Calculated properties

formula	system	method	remark	shortest d(N–H) [Å]	shortest d(N–C) [Å]	shortest C-C distance [Å]	shortest d(C–H) [Å]	shortest d(C–O) [Å]
gaseous 4-MeOC6H4NH2⁻	doublet, in loosely held pieces, anion of: 4-methoxyaniline	ωB97X-D3(BJ)	the ion is at best metastable	1.015	1.455	1.391	1.094	1.273